First-principles data

crystal & case & method & remark & result \\
\hline
layered hexagonal (held flat) ZnO with Ca on 4.17% of the cation sites & stress-free, one quasi-random Zn46Ca2O48 cell & HSE06 on r2SCAN+rVV10 geometries & not checked against measurements & highest filled level relative to the wurtzite phase's (aligned at the anions) -0.06 eV; lowest empty level relative to the wurtzite phase's (aligned at the anions) 0.04 eV \\
an isolated pair of neutral Br and Sb atoms & lowest electronic state found, relative to the separate atoms & scalar-relativistic Hartree-Fock & not checked against measurements & interaction energy (0.7 Å apart) 899.4 eV; interaction energy (0.8 Å apart) 549.7 eV; interaction energy (0.9 Å apart) 339.1 eV; interaction energy (1 Å apart) 215.9 eV; interaction energy (1.1 Å apart) 142.1 eV; interaction energy (1.2 Å apart) 95.71 eV \\
amorphous mixed oxide of indium, gallium and zinc in the atomic proportions 1:3:2 & H atom (neighbours Zn at 1.94 Å (which has 4 O), In at 2.17 Å (5 O); nearest O at 2.21 and 2.25 Å) with the most spin in its sphere at interstitial H (charge 0; as H on metal; nearest metals Zn at 1.9 Å, In at 2.2 Å, Ga at 2.2 Å, Ga at 3.1 Å and Ga at 3.3 Å) & HSE06 on r2SCAN geometries & a learned potential made the glass; the structure isn't a minimum in HSE06; this form is never the stable one in HSE06 & isotropic ¹H hyperfine coupling 1059 MHz; principal ¹H hyperfine value (smallest in size) 1055 MHz; principal ¹H hyperfine value (middle in size) 1060 MHz; principal ¹H hyperfine value (largest in size) 1062 MHz \\
Si (001) (2×1 phase, H-capped elsewhere) & band of the bend of GeH bonded to Ge and two Si (2 modes per cell) at the reacting site after the step GeH4(g) → GeH3* + H* (at the two atoms of one dimer (bare Ge and bare Ge)), 2.4 nm² supercell & r2SCAN+rVV10 & the product may have lower forms & harmonic wavenumber of the band's lowest mode 560 cm-1; harmonic wavenumber of the band's highest mode 579 cm-1 \\
a-Al$_2$O$_3$ with an OH site density of 7.2 sites/nm² & reaction MoCl5 → MoCl4* + Cl* at a full inhibitor layer of benzenethiol (bound by PhSH + OH* → C6H5S* + H2O; 2.7 per nm²), less one molecule per cell,, A = 1.11 nm², P = 10 Pa & transition-state theory on r2SCAN+rVV10 & not checked against measurements; one patch of a glass that a learned potential made; the slab has a lower form; with estimated vibrations & log10 of the prefactor of the reaction from the adsorbed state in s⁻¹ (400 °C) 13.2; log10 of the rate constant of the reaction from the adsorbed state in s⁻¹ (400 °C) 7.0 \\
one In atom on suspended graphene containing a single C vacancy & - & RPBE on r2SCAN+rVV10 geometries & not checked against measurements & barrier to pass through the sheet from where it lands 4.60 eV \\
Bi_Se defect in a free-standing 2H-MoSe$_2$ monolayer & - & r2SCAN+rVV10 & a lower bound, as the guest's own compounds aren't counted; not checked against measurements & formation energy when neutral (Mo-rich, with Bi from solid Bi) 1.28 eV; formation energy when neutral (Se-rich, with Bi from solid Bi) 2.30 eV \\
a-In-Ga-O (In:Ga = 3:1) containing an H_i defect & q = +1, hydroxyl site: O coordinated by Ga (2.05 Å), In (2.20 Å), In (2.47 Å), next O 1.73 Å away from H & r²SCAN & a learned potential made the glass; this method's wavenumbers just missed their lab check & harmonic O-H stretch wavenumber 3028 cm-1; O-H bond length 1.000 Å; Bader charge of H 0.61 e \\
clean Ru(0001) vs. amorphous SiO$_2$ with 4.1 OH/nm² & initial uptake of pentakis(dimethylamido)tantalum after the inhibitor acetic acid (100 Pa; a full layer wherever it stays), precursor pressure at the surface 10 Pa & transition-state theory on r2SCAN+rVV10 (no better than guessing on published processes) & this method missed its lab check on sticking probabilities; first steps on ideal surfaces, not a film's selectivity; one patch of a glass that a learned potential made; the slab has a lower form; this approach missed its lab check on selectivity; uptake on Ru(0001) is rough & log10 of the uptake rate on Ru(0001) over that on SiO2 (150 °C) -39.0; log10 of the uptake rate on Ru(0001) over that on SiO2 (250 °C) -31.8 \\
AlMe2Cl adsorbed on 4H-SiC(0001), with one H on each top Si atom & molecular adsorption, coverage 1.02 nm⁻² & r2SCAN+rVV10 & - & deformation energy of the surface 0.01 eV; deformation energy of the adsorbate 0.04 eV; interaction energy of the deformed adsorbate and surface -0.43 eV; nonlocal dispersion term of the adsorption energy -0.27 eV \\
oxidation by aqueous HO$_2$⁻ of the Si-Si bond at a (100)-like SiHF-Si edge site of the H-terminated Si10 cage model of silicon & 3 additional explicit water molecules, 1 M etchant, stepwise oxidation & ωB97M-V/SMD//B3LYP-D4 & this method missed its lab check; no saddle was found, so a constrained structure stands in for it & electronic energy of the first transition state relative to the separated reactants (Si-O forms) -29.0 kJ/mol \\
β-silicon nitride & As incorporated on the N sublattice, on N bonded to 3 Si at 1.74 Å on average, magnetization 0 μB per cell at charge -2 and 1 μB per cell at charge -3 & HISS & it has rearranged away from the named sites; one charge is never the lowest (negative U); such values missed their lab check & relaxation energy (charge -2, from the geometry of charge -3) 1.21 eV; Huang Rhys factor (charge -2, from the geometry of charge -3) 41; effective phonon energy (charge -2, along the -2/-3 configuration coordinate) 26 meV; relaxation energy (charge -3, from the geometry of charge -2) 1.21 eV; Huang Rhys factor (charge -3, from the geometry of charge -2) 38; effective phonon energy (charge -3, along the -2/-3 configuration coordinate) 28 meV \\
zinc blende Al0.67Sc0.33N with Ca on 4.17% of the cation sites and O on 4.17% of the anion sites & stress-free, one quasi-random Al30Sc16Ca2N46O2 cell & DFT-LDA & not checked against measurements & energy relative to the wurtzite phase 130.3 meV per formula unit \\
gaseous BCl3(AsH3) & name: (arsine)trichloroboron & ωB97X-D3(BJ) & - & zero-point energy 0.905 eV; lowest harmonic wavenumber 109 cm-1; highest harmonic wavenumber 2377 cm-1 \\
adjacent top–bottom Se vacancy pair in free-standing monolayer 1T-PtSe$_2$ & - & r2SCAN+rVV10 & an unsure charge correction; such values missed their lab check & transition level above valence band (+2/+1) -0.60 eV; transition level below conduction band (+2/+1) 2.17 eV; transition level relative to the vacuum level (+2/+1) -6.55 eV \\
the reaction Al(CH3)3Br* → Al(CH3)3* + Br* on Al-terminated Al3Ti(110) & - & RPBE//rev-vdW-DF2 & this method puts whole depositions too far uphill & reaction energy (each species adsorbed separately) -0.08 eV \\
In at the coincidence interface of Cu(111) with N-terminated TiN(111) & one solute atom per 0.66 nm², matched at 4:3 surface cells, rotated by 30°, TiN strained by -2.4% and -2.4% & RPBE & not checked against measurements; an idealized interface, with no sites tried inside the TiN & segregation energy from a substitutional site in bulk Cu (negative if bound) (most stable site) -0.05 eV \\
electron-induced dipolar dissociation of gaseous BrF$_5$ into F⁻ and BrF$_4$⁺ & - & CCSD(T)//ωB97X-D3(BJ) & not checked against measurements & thermochemical threshold energy at 0 K 9.84 eV \\
an adlayer of iPr-amd on Ni-terminated δ-Ni2Si(100) (axes b < a < c) & 1.57 nm² cell, iPr-amd: N,N'-diisopropylacetamidinate & r2SCAN+rVV10//rev-vdW-DF2 & not checked against measurements; a forced packing, past saturation & mean formation energy per adsorbate (2.5 per nm², against CH4(g), NH3(g) and H2(g)) 7.11 eV \\
Si3Ge (P-4m2) with Al on 12.5% of the Ge sites (1.5×10²¹ cm⁻³) & ordered alloy, periodic array of neutral dopants, at the undoped r2SCAN lattice, no spin-orbit coupling & TASK on r2SCAN geometries & the same calculation in HSE06 missed its lab check & optical effective mass along c (undoped host with as many holes in rigid bands) 0.344 m_e; optical effective mass perpendicular to c (undoped host with as many holes in rigid bands) 0.343 m_e \\
RuAl(110) surface carrying 1.0 adsorbed nitrogen atoms per nm², with no adsorbates beforehand & surface unit cell of 1.00 nm² & r2SCAN+rVV10 & r2SCAN+rVV10's magnetism here may be an artefact & number of broken back bonds in the cell 0.0 \\
defective α-AlF$_3$(01$\bar{1}$2) surface with one AlF$_3$ added as an ad-unit & ligand transfer F* + AlCl(CH3)2 → CH3* + AlFCl(CH3), which hands CH3 to the added Al atom (originally bonded to 5 F; already with 2 CH3 in place of as many F), surface unit cell of 1.92 nm² & r2SCAN+rVV10 & - & Bader charge of the reacting F atom at the transition state -0.91 e; Bader charge of the reacting C atom at the transition state -1.00 e \\
hydroxyl-covered monoclinic HfO$_2$($\bar{1}$11) with OH densities of 2.3 nm⁻² (terminal) and 2.3 nm⁻² (bridging) & surface Hf atom (bonded to 6 O, and to O of the adsorbate; 1.8 Å below the adsorbate-free surface's top heavy atom; one of 2 alike) beside the adsorbed product of the step OH* + CF3COOH → O2CCF3* + H2O, 0.76 nm⁻² coverage & HSE06 ΔSCF on r2SCAN+rVV10 geometries & its lab check passed, but had no case like this; the product may have lower forms; less sure for a transition metal in a compound & core-level Hf 4f7/2 binding-energy shift (relative to the substrate's own line) 0.14 eV \\
wurtzite Al$_{0.75}$Sc$_{0.25}$N with 2.08% Lu on the cation sublattice & fully relaxed, one Al$_{35}$Sc$_{12}$LuN$_{48}$ SQS, lowest unconstrained polarization switching pathway found for 48 f.u. & HSE06 on r2SCAN+rVV10 geometries & not checked against measurements & switching barrier 71.1 meV per formula unit \\